Computed values

At the r²SCAN+rVV10 level, Cu3Au(111)/WSi2(101) (molybdenum disilicide structure) shows an interfacial work of separation of 2.92 J/m2, a work of adhesion (capped at twice the metal surface energy) of 2.92 J/m2, a wetting angle of 38 deg and an interfacial distance of 1.77 Å. According to r²SCAN+rVV10, Ba3Nb2O8(0001) [R-3m]/SnF3(111) [Fm-3m] has an interfacial work of separation of 1.23 J/m2, a shortest nearest-neighbor distance across the interface of 2.11 Å and an interfacial dipole of -2.61 eV. According to r²SCAN+rVV10, CdGeAs2(100) [I-42d]/Si(110) [Fd-3m] has an interfacial work of separation of 1.68 J/m2, a shortest nearest-neighbor distance across the interface of 2.32 Å and an interfacial dipole of -0.80 eV. At the r²SCAN+rVV10 level, HoTl(110) [Pm-3m]/CrO2(100) [P42/mnm] shows an interfacial work of separation of 4.24 J/m2, a shortest nearest-neighbor distance across the interface of 2.11 Å and a work function difference (HoTl minus CrO2) of -2.70 eV. According to r²SCAN+rVV10, RbTbS2(10-14) [R-3m]/As2Se3(010) [P21/c] has an interfacial work of separation of 0.38 J/m2, a shortest nearest-neighbor distance across the interface of 3.20 Å and an interfacial dipole of -0.55 eV. According to r²SCAN+rVV10, Be(0001)/ScB2(10−11) (aluminium diboride structure) has an interfacial work of separation of 2.85 J/m2, a work of adhesion (capped at twice the metal surface energy) of 2.85 J/m2, a wetting angle of 65 deg and an interfacial distance of 1.80 Å. According to r²SCAN+rVV10, Pm-3m VIr3(111) on P63/mmc ZrNi3(0001) has an interfacial work of separation of 5.47 J/m2, a shortest nearest-neighbor distance across the interface of 2.61 Å and a work function difference (VIr3 minus ZrNi3) of 0.85 eV. According to r²SCAN+rVV10, Ti2AlC(0001) [P63/mmc]/Cs(110) [Im-3m] has an interfacial work of separation of 0.90 J/m2, a shortest nearest-neighbor distance across the interface of 3.61 Å and a work function difference (Ti2AlC minus Cs) of 2.73 eV. According to r²SCAN+rVV10, Fm-3m SrS(100) on P63mc KSnAs(10-10) has an interfacial work of separation of 0.55 J/m2, a shortest nearest-neighbor distance across the interface of 2.65 Å and an interfacial dipole of -0.57 eV. According to r²SCAN+rVV10, LaB6(111) [Pm-3m]/ZrPtGe(101) [Pnma] has an interfacial work of separation of 2.26 J/m2, a shortest nearest-neighbor distance across the interface of 2.11 Å and a work function difference (LaB6 minus ZrPtGe) of -0.70 eV. According to r²SCAN+rVV10, BiI3(0001) [R-3]/MgTe(10-10) [P63mc] has an interfacial work of separation of 0.21 J/m2, a shortest nearest-neighbor distance across the interface of 3.17 Å and an interfacial dipole of -0.94 eV. At the r²SCAN+rVV10 level, MoS2(0001) [R3m]/InSe(0001) [R3m] shows an interfacial work of separation of 0.27 J/m2, a shortest nearest-neighbor distance across the interface of 3.40 Å and an interfacial dipole of 0.01 eV. At the r²SCAN+rVV10 level, ZnSiAs2(101) [I-42d]/ZnSnP2(101) [I-42d], coincidence cell 2 shows an interfacial work of separation of 1.91 J/m2, a distance between the closest film and substrate atoms of 2.27 Å and an interfacial dipole of -0.02 eV. According to r²SCAN+rVV10, TmTl(111) [Pm-3m]/Ti3AlC2(0001) [P63/mmc] has an interfacial work of separation of 2.84 J/m2, a shortest nearest-neighbor distance across the interface of 2.91 Å and a work function difference (TmTl minus Ti3AlC2) of -0.62 eV. According to r²SCAN+rVV10, CuAlTe2(001) [I-42d]/ZrSiO4(110) [I41/amd] has an interfacial work of separation of 0.12 J/m2, a shortest nearest-neighbor distance across the interface of 3.22 Å and an interfacial dipole of -0.04 eV. According to r²SCAN+rVV10, YP(100) [Fm-3m]/Ga2AsP(001) [P-4m2] [zincblende (100)] (remark: this method failed a lab check: work of separation) has an interfacial work of separation of 1.28 J/m2.